First-principles data

N2H4* → 2 NH2* on CH2CHCH2-precovered Rh(111) (2.0 CH2CHCH2/nm²), 1.01 nm² cell by harmonic transition-state theory on RPBE//rev-vdW-DF2 => log10(k_1/s⁻¹), forward step, T = 200 °C 8.2, log10(k_1/s⁻¹), forward step, T = 300 °C 8.9, log10(k_1/s⁻¹), forward step, T = 400 °C 9.4, log10 of the reverse rate constant in s⁻¹ at 300 °C, per site at unit coverages -1.4
CH3CH2CH3* dissociation to CH3CH2CH2* + H* over the hexagonal MoSi2(10-11) surface with Si termination by harmonic transition-state theory on RPBE//rev-vdW-DF2 (remark: the reactant is unbound in this method, so this means little) => log10(k_1/s⁻¹), forward step, T = 200 °C -5.7, log10(k_1/s⁻¹), forward step, T = 300 °C -2.7, log10(k_1/s⁻¹), forward step, T = 400 °C -0.6
reaction cyclo[CH2CHCHCHCHCH]* → C6H6* + H* on Al-terminated RuAl(100) by harmonic transition-state theory on optB88-vdW//rev-vdW-DF2 (remark: the same calculation in rev-vdW-DF2 missed its lab check on barriers) => log10(k_1/s⁻¹), forward step, T = 200 °C 5.0, log10(k_1/s⁻¹), forward step, T = 300 °C 6.7, log10(k_1/s⁻¹), forward step, T = 400 °C 7.8, log10 of the reverse rate constant in s⁻¹ at 300 °C, per site at unit coverages 4.3
the reaction BH2OC(CF3)(CHC(CF3)(O))* → BHOC(CF3)(CHC(CF3)(O))* + H* on Ru(0001) by harmonic transition-state theory on rev-vdW-DF2 (remark: this method missed its lab check on barriers; DFT didn't follow the whole path) => log10(k_1/s⁻¹), forward step, T = 200 °C 11.8, log10(k_1/s⁻¹), forward step, T = 300 °C 11.9, log10(k_1/s⁻¹), forward step, T = 400 °C 12.0, log10 of the reverse rate constant in s⁻¹ at 300 °C, per site at unit coverages 8.7, reactive sticking coefficient at 300 °C (log10) 0.0
elementary step Mo(cyclo[C(CHCH3)CHCHCHCHCH])(ads) → Mo(ads) + cyclo[C(CHCH3)CHCHCHCHCH](ads) on the Mo(111) surface by harmonic transition-state theory on rev-vdW-DF2 (remark: this method missed its lab check on barriers; a much lower path may exist; an earlier saddle may be higher; no saddle, and the path may rise further) => log10(k_1/s⁻¹), forward step, T = 200 °C 1.5, log10(k_1/s⁻¹), forward step, T = 300 °C 3.4, log10(k_1/s⁻¹), forward step, T = 400 °C 4.8, log10 of the reverse rate constant in s⁻¹ at 300 °C, per site at unit coverages 5.7
reaction Cu(acac)* → Cu(CH3C(O)CHC(CH2)O)* + H* on Al-terminated θ-CuAl2(001), acac: acetylacetonate by harmonic transition-state theory on r²SCAN+rVV10//rev-vdW-DF2 (remark: the same calculation in rev-vdW-DF2 missed its lab check on barriers; the surface itself rearranges) => log10(k_1/s⁻¹), forward step, T = 200 °C -2.2, log10(k_1/s⁻¹), forward step, T = 300 °C 0.6, log10(k_1/s⁻¹), forward step, T = 400 °C 2.6, log10 of the reverse rate constant in s⁻¹ at 300 °C, per site at unit coverages 4.1
CH3C(C)N* dissociation to CH3CC* + N* on the NiAl(110) surface exposing both Al and Ni by harmonic transition-state theory on rev-vdW-DF2 (remark: this method missed its lab check on barriers) => log10(k_1/s⁻¹), forward step, T = 200 °C 1.0, log10(k_1/s⁻¹), forward step, T = 300 °C 3.3, log10(k_1/s⁻¹), forward step, T = 400 °C 4.9, log10 of the reverse rate constant in s⁻¹ at 300 °C, per site at unit coverages 2.4
reaction Ni(Me-amd)* → Ni(CH3NC(CH3)NCH2)* + H* on Ni/Si-terminated NiSi(111), Me-amd: N,N'-dimethylacetamidinate by harmonic transition-state theory on RPBE//rev-vdW-DF2 (remark: the barrier may be too low, as DFT didn't follow the whole path) => log10(k_1/s⁻¹), forward step, T = 200 °C -1.4, log10(k_1/s⁻¹), forward step, T = 300 °C 1.1, log10(k_1/s⁻¹), forward step, T = 400 °C 2.9, log10 of the reverse rate constant in s⁻¹ at 300 °C, per site at unit coverages -1.6
the reaction Hf(NH2)Cl* → Hf(NH2)* + Cl* on Hf/N-terminated HfN(100) by harmonic transition-state theory on optB88-vdW//rev-vdW-DF2 (remark: the same calculation in rev-vdW-DF2 missed its lab check on barriers; the program warned about an electronic state) => log10(k_1/s⁻¹), forward step, T = 200 °C 1.0, log10(k_1/s⁻¹), forward step, T = 300 °C 3.0, log10(k_1/s⁻¹), forward step, T = 400 °C 4.4, log10 of the reverse rate constant in s⁻¹ at 300 °C, per site at unit coverages 11.0
the reaction CH3F* → CH3* + F* on Ir(211) by harmonic transition-state theory on optB88-vdW//rev-vdW-DF2 (remark: the same calculation in rev-vdW-DF2 missed its lab check on barriers) => log10(k_1/s⁻¹), forward step, T = 200 °C 0.9, log10(k_1/s⁻¹), forward step, T = 300 °C 2.8, log10(k_1/s⁻¹), forward step, T = 400 °C 4.2, log10 of the reverse rate constant in s⁻¹ at 300 °C, per site at unit coverages -8.0, reactive sticking coefficient at 300 °C (log10) -8.6
the reaction ScCl3* → ScCl2* + Cl* on Al/Sc-terminated Al3Sc(111) by harmonic transition-state theory on optB88-vdW//rev-vdW-DF2 (remark: the same calculation in rev-vdW-DF2 missed its lab check on barriers) => log10(k_1/s⁻¹), forward step, T = 200 °C 5.0, log10(k_1/s⁻¹), forward step, T = 300 °C 6.4, log10(k_1/s⁻¹), forward step, T = 400 °C 7.3, log10 of the reverse rate constant in s⁻¹ at 300 °C, per site at unit coverages 12.2, reactive sticking coefficient at 300 °C (log10) 0.0
the reaction Al(CH3)3Cl* → Al(CH3)3* + Cl* on Al/Co-terminated CoAl(110) by harmonic transition-state theory on rev-vdW-DF2 (remark: this method missed its lab check on barriers; the barrier may be too low, as DFT didn't follow the whole path) => log10(k_1/s⁻¹), forward step, T = 200 °C 11.8, log10(k_1/s⁻¹), forward step, T = 300 °C 12.0, log10(k_1/s⁻¹), forward step, T = 400 °C 12.2, log10 of the reverse rate constant in s⁻¹ at 300 °C, per site at unit coverages 7.7
formation of MoF5* and NH* from Mo(NH)F5* on the Mo/N-terminated (001) facet of β-phase Mo2N by harmonic transition-state theory on rev-vdW-DF2 (remark: this method missed its lab check on barriers) => log10(k_1/s⁻¹), forward step, T = 200 °C 9.9, log10(k_1/s⁻¹), forward step, T = 300 °C 10.2, log10(k_1/s⁻¹), forward step, T = 400 °C 10.5, log10 of the reverse rate constant in s⁻¹ at 300 °C, per site at unit coverages -6.3
surface reaction CH2C(CH2)NC(CH3)NC(CH2)CH2* → CH2C(CH)NC(CH3)NC(CH2)CH2* + H* on the Ni-terminated δ-Ni2Si(100) surface (axes b < a < c) by harmonic transition-state theory on rev-vdW-DF2 (remark: this method missed its lab check on barriers) => log10(k_1/s⁻¹), forward step, T = 200 °C 5.5, log10(k_1/s⁻¹), forward step, T = 300 °C 6.8, log10(k_1/s⁻¹), forward step, T = 400 °C 7.7, log10 of the reverse rate constant in s⁻¹ at 300 °C, per site at unit coverages 10.6
reaction Ti(cyclo[CCHCHCHCH])(N(CH3)2)3* → Ti(N(CH3)2)3* + cyclo[CCHCHCHCH]* on Si-terminated C49-TiSi2(021) (axes a < c < b) by harmonic transition-state theory on RPBE//rev-vdW-DF2 => log10(k_1/s⁻¹), forward step, T = 200 °C 3.1, log10(k_1/s⁻¹), forward step, T = 300 °C 4.9, log10(k_1/s⁻¹), forward step, T = 400 °C 6.2, log10 of the reverse rate constant in s⁻¹ at 300 °C, per site at unit coverages 2.6
CH3C(CH3)NH* dissociation to CH3C(CH3)N* + H* on the TiN(100) surface exposing both N and Ti by harmonic transition-state theory on optB88-vdW//rev-vdW-DF2 (remark: the same calculation in rev-vdW-DF2 missed its lab check on barriers) => log10(k_1/s⁻¹), forward step, T = 200 °C 2.9, log10(k_1/s⁻¹), forward step, T = 300 °C 4.7, log10(k_1/s⁻¹), forward step, T = 400 °C 6.0, log10 of the reverse rate constant in s⁻¹ at 300 °C, per site at unit coverages 7.6, reactive sticking coefficient at 300 °C (log10) -2.8
CH3CO* → CH3* + CO* on W(110) by harmonic transition-state theory on r²SCAN+rVV10//rev-vdW-DF2 (remark: the same calculation in rev-vdW-DF2 missed its lab check on barriers) => log10(k_1/s⁻¹), forward step, T = 200 °C -2.1, log10(k_1/s⁻¹), forward step, T = 300 °C 0.6, log10(k_1/s⁻¹), forward step, T = 400 °C 2.5, log10 of the reverse rate constant in s⁻¹ at 300 °C, per site at unit coverages -1.4
the reaction TiCpCl3* + Al(CH3)3* → Al(CH3)3Cl* + TiCpCl2* on Al-terminated Al3Ti(110) by harmonic transition-state theory on r²SCAN+rVV10//rev-vdW-DF2 (remark: the same calculation in rev-vdW-DF2 missed its lab check on barriers; may include the slab's own magnetism; only an estimate, as no saddle converged) => common logarithm of the rate constant of the forward reaction in s⁻¹ per site, at 200 °C and unit coverages 4.8, common logarithm of the rate constant of the forward reaction in s⁻¹ per site, at 300 °C and unit coverages 6.2, common logarithm of the rate constant of the forward reaction in s⁻¹ per site, at 400 °C and unit coverages 7.1, log10 of the reverse rate constant in s⁻¹ at 300 °C, per site at unit coverages 1.9
the reaction cyclo[CH(SiH2)CHCHCHCH]* → cyclo[CH(SiH)CHCHCHCH]* + H* on Si-terminated NiSi2(111) by harmonic transition-state theory on RPBE//rev-vdW-DF2 (remark: the saddle has no imaginary mode on a rigid slab; the barrier may be too low, as DFT didn't follow the whole path) => log10(k_1/s⁻¹), forward step, T = 200 °C 2.8, log10(k_1/s⁻¹), forward step, T = 300 °C 4.5, log10(k_1/s⁻¹), forward step, T = 400 °C 5.7, log10 of the reverse rate constant in s⁻¹ at 300 °C, per site at unit coverages 3.8
the reaction SiCl2F* → SiCl2* + F* on Si-terminated TaSi2(10-12) by harmonic transition-state theory on rev-vdW-DF2 (remark: this method missed its lab check on barriers; the saddle has no imaginary mode on a rigid slab) => log10(k_1/s⁻¹), forward step, T = 200 °C 10.0, log10(k_1/s⁻¹), forward step, T = 300 °C 10.4, log10(k_1/s⁻¹), forward step, T = 400 °C 10.7
CH3CH2O(a) → CH3CHO(a) + H(a) on the Cu(111) facet by harmonic transition-state theory on rev-vdW-DF2 (remark: this method missed its lab check on barriers) => log10(k_1/s⁻¹), forward step, T = 200 °C 2.8, log10(k_1/s⁻¹), forward step, T = 300 °C 4.7, log10(k_1/s⁻¹), forward step, T = 400 °C 6.1, log10 of the reverse rate constant in s⁻¹ at 300 °C, per site at unit coverages 7.9